Computed values

olivine-type ZnNa$_2$Cl$_4$ | r2SCAN | magnetic moment per atom 0.0 μ_B/atom
D019 Al$_3$Ti | PBE | elastic shear modulus 65 GPa | E-modulus 161 GPa; vs measured: Al3Ti (tI8, I4/mmm): shear modulus = 93 GPa (polycrystal, average of single-crystal constants); Al3Ti (I4/mmm): Young's modulus = 215 GPa
NbLiN$_2$ (space group P2$_1$/m) | r²SCANh | magnetic moment per atom 0.0 μ_B/atom
LuFe3Co2 (space group P6/mmm) | r2SCAN | largest atomic magnetic moment 2.80 μB | saturation magnetisation μ_0M_s 1.46 T | abs(P(E$_F$)) 40 % | magnetic energy difference ΔE = E$_{other}$ − E$_{FM}$ (lowest-energy other order) 218 meV per magnetic atom
LiV4S8 (space group P-3m1) | PBEsol | V/N 17 Å³/atom
InSiI$_5$ (space group P2/c) | r²SCAN+rVV10 | magnetic moment per atom 0.0 μ_B/atom
AlRe$_3$Sc$_2$ (space group P6$_3$/mmc) | r2SCAN | magnetic moment per atom 0.0 μ_B/atom
Cr$_3$InS$_6$ (space group R$\bar{3}$) | r2SCAN | magnetic moment per atom 0.0 μ_B/atom
PbRh$_6$NdB$_2$ (space group Fm$\bar{3}$m) | r2SCAN (remark: 4f moments left out) | magnetic moment per atom 0.0 μ_B/atom
Ni$_4$LuB (space group P6/mmm) | PBE | V/N 12 Å³/atom
Cr$_2$Te$_4$O$_{11}$ (space group P2$_1$/c) | a test of r²SCAN+U's magnetic order (no splitting calculated) | mean altermagnetic spin-splitting energy calculated with the HSE06 hybrid functional 0.000 eV
La$_3$BN$_4$ (space group R$\bar{3}$c), (11$\bar{2}$0)-oriented surface, against: water | r2SCAN | IE (semilocal DFT) 2.64 eV | semilocal electron affinity χ = E$_{vac}$ − E$_C$ 1.13 eV